First-principles data

Compound; System; Method; Remark; Result
α-BeO; Li-vacancy pair (LiBe–VO), charge -1, atom: Be with 3 O at 1.66 to 1.69 Å, 1.6 Å from the defect; r²SCAN ΔSCF; such values missed their lab check, which had only other elements; core-level Be 1s binding-energy shift (relative to the perfect crystal) -1.37 eV
beta-Ga2O3; Be-vacancy pair (BeGa–VO), charge -1, on the O site with 3 Ga at 1.84 to 1.94 Å and the Ga site with 6 O at 1.94 to 2.07 Å, atom: Be with 3 O at 1.58 to 1.61 Å, part of the defect; r²SCAN ΔSCF; such values missed their lab check, which had only other elements; core-level Be 1s binding-energy shift (relative to Be on Ga's site at charge -1) 0.61 eV